First-principles data

Within r²SCAN, the (001) surface of LiInNb3Cl9 (P-1) (ending in Cl over In and Cl) is found to have a vertical relaxation of surface chlorine (negative towards the centre of the slab) of -0.04 Å. The (10-10) surface plane of BaGaGe (P6₃/mmc, No. 194) (top layer a half layer of Ba, then GaGe) was studied in r²SCAN, where its surface energy γ equals 0.80 J m⁻². The (100) surface plane of SmTl (Pm-3m, No. 221) (top layer a half layer of Sm, then Tl) was studied in r²SCAN, where its surface energy γ equals 1.18 J m⁻². Within r²SCAN, the (110) surface plane of Pd₃Se (Cmcm, No. 63) (top layer Pd, then Se) is found to have an isotropic part of the surface stress tensor (positive for tension) of 0.9 N/m. The (001) surface plane of triclinic BiNbO₄ (top layer O, then Bi) was studied in r²SCAN, where its empty surface state depth below E_C equals 0.14 eV and its isotropic part of the surface stress tensor (positive for tension) equals 0.7 N/m. Substitutional sodium on the gallium site in wurtzite GaN was studied in HSE06, where its zero-phonon line for electron capture in charge state -1 equals 1.94 eV, its structural relaxation energy after a defect of charge -1 captures an electron equals 0.46 eV, its mean energy of the phonons coupled to electron capture by a center of charge -1 equals 58 meV, its Huang–Rhys factor (lower bound) for electron capture in the -1 charge state equals 7.9, its classical CC-diagram barrier to nonradiative electron trapping by a defect of charge -1 equals 1.18 eV and its PL peak position for radiative electron capture by the -1 charge state equals 1.48 eV. The (100) surface plane of LiCaSb (Pnma, No. 62) (top layer Ca, then Li, from the bulk band edges) was studied in HSE06, where its electron affinity (EA) equals 0.90 eV. Within r²SCAN, the (001) surface plane of Ir₂Zn₂B (Cmcm, No. 63) (top layer Ir₂ZnB, then Zn and, on the other side, top layer Zn, then IrZnB) is found to have a γ_avg of 1.88 J m⁻² and a mean direction-averaged surface stress (tensile positive) of -0.7 N/m. The (101) surface plane of Ag₅(PO₄)Se (P4/nmm, No. 129) (top layer 2 O, then O, from the bulk band edges) was studied in r²SCAN, where its ionization potential equals 5.64 eV. The (001) surface of BaCuO2 (Cmcm) (ending in BaCuO2 over BaCuO2, pattern: 2 of 2 that end so) was studied in r²SCAN, where its empty surface state depth below E_C equals 0.25 eV and its isotropic part of the surface stress tensor (positive for tension) equals 1.4 N/m. Barium diffusion via vacancies in Ba₈ZrTi₇O₂₄ (I4mm, No. 107) (ion charge: 2, path: the easiest) was studied in HSE06 on a learned potential's paths, where its migration barrier E_m equals 4.23 eV. The (11-1) surface plane of Cu₂Al₂Te₃S (C2, No. 5) (top layer CuAlTeS, then Al, from the bulk band edges) was studied in r²SCAN+rVV10, where its electron affinity (EA) equals 3.63 eV. Within r²SCAN+rVV10, NiS2 (R-3m) is found to have an exfoliation energy per unit area of 14.2 meV/Å², an E_exfoliation of 45 meV/atom, an exfoliation energy from a more stable stacking of 22.5 meV/Å² and a monolayer IP of 5.98 eV. The (111) surface plane of Sr₂SnGeTe₄ (P2/m, No. 10) (top layer Sr₂SnGeTe₄, then Sr₂SnGeTe₄) was studied in r²SCAN+rVV10, where its vertical relaxation of surface tin (negative towards the centre of the slab) equals -0.12 Å and its vertical relaxation of surface germanium (negative towards the centre of the slab) equals -0.29 Å. Al on Zn's site in 8H-ZnS (P63mc) (site 2b at 1/3 2/3 0.38, in the growth that favours it most) was studied in r²SCAN with HSE06 band edges, where its formation energy ΔE_f with the Fermi level at the center of the bandgap equals -0.32 eV. A silicon self-interstitial in hexagonal diamond Si was studied in r²SCAN with HSE06 band edges (remark: further charges may be stable), where its (+2/0) thermodynamic transition level above the valence band edge equals 0.33 eV and its (+2/0) thermodynamic transition level below the conduction band edge equals 0.64 eV. Within r²SCAN with HSE06 band edges, substitutional potassium on the barium site in Ba₂In₂O₅ (Ima2, No. 46) (remark: further charges may be stable) is found to have an emission linewidth at 300 K for electron capture by the 0 charge state of 0.51 eV. Substitutional nitrogen on the oxygen site in Ba₂GaNbO₆ (Fm-3m, No. 225) was studied in r²SCAN with HSE06 band edges, where its unpaired electron count at charge +1 equals 2, its unpaired electron count at charge 0 equals 1 and its unpaired electron count at charge -1 equals 0.00. Within r²SCAN+U, a random alloy of Ni0.25Mn0.75WO4 (P2/c) is found to have a mean Ni–O NN distance of 2.10 Å and a mean Mn–O NN distance of 2.16 Å. The (100) surface plane of YbMo₂Al₄ (I4/mmm, No. 139) (top layer 2 Al, then YbMo₂) was studied in r²SCAN, where its isotropic part of the surface stress tensor (positive for tension) equals 3.3 N/m. Within r²SCAN, the (110) surface plane of InGa₂N₃ (Cmc2₁, No. 36) (top layer InGaN, then N) is found to have a vertical relaxation of surface indium (negative towards the centre of the slab) of -0.09 Å, a vertical relaxation of surface gallium (negative towards the centre of the slab) of -0.27 Å and a vertical relaxation of surface nitrogen (negative towards the centre of the slab) of 0.00 Å. The (100) surface plane of rock-salt CsH (top layer CsH, then CsH, from the bulk band edges) was studied in HSE06, where its electron affinity (EA) equals 0.58 eV. Within r²SCAN+rVV10, SrCaIrSi (R3m, No. 160) is found to have a vertical distance between the top and bottom atoms of a layer of 3.87 Å, a monolayer strain on release from the crystal of 1.8 %, a d_interlayer (bulk) of 8.00 Å and a minimum interatomic separation between neighbouring layers of 4.52 Å. Substitutional indium on the cadmium site in CdAlAsSe (R3m, No. 160) was studied in r²SCAN+rVV10 with HSE06 band edges, where its (+1/0) thermodynamic transition level above the valence band edge equals 1.99 eV and its (+1/0) thermodynamic transition level below the conduction band edge equals 0.02 eV.